Computed values

Nb3Au (Pm-3n) ((110) in-plane biaxial strain of +1%) was studied in r2SCAN (remark: without LO-TO splitting), where its highest-frequency Γ mode without LO–TO splitting equals 214 cm^-1.

HgCdS2 (P3m1) was studied in PBEsol (remark: without LO-TO splitting), where its highest-frequency Γ mode without LO–TO splitting equals 291 cm^-1.

Within r2SCAN, LaInTe2 (R3m) (+2% uniaxial strain along [11-20], other dimensions held) (remark: without LO-TO splitting) is found to have a highest-frequency Γ mode without LO–TO splitting of 130 cm^-1.

Ag3As11 (Cm) (+1% biaxial strain in the (001) plane) was studied in PBEsol (remark: without LO-TO splitting), where its highest-frequency Γ mode without LO–TO splitting equals 267 cm^-1.

SrPdIn (P-6m2) was studied in SevenNet-l3i5 (machine-learned potential) (remark: doubtful: it relaxed to a cell whose proportions differ from the given one's by over 8%; without LO-TO splitting), where its highest-frequency Γ mode without LO–TO splitting equals 115 cm^-1.

Within r2SCAN+D3(BJ), SiTe (silicon monotelluride) (Cmc21) (remark: without LO-TO splitting) is found to have a highest-frequency Γ mode without LO–TO splitting of 508 cm^-1.

Within r2SCAN, Ba2Mg2P2O (P63/mmc) (remark: without LO-TO splitting) is found to have a highest-frequency Γ mode without LO–TO splitting of 554 cm^-1.

K2Na2OSe (P4mm) ((100) in-plane biaxial strain of +1.6%) was studied in PBEsol (remark: without LO-TO splitting), where its highest-frequency Γ mode without LO–TO splitting equals 246 cm^-1.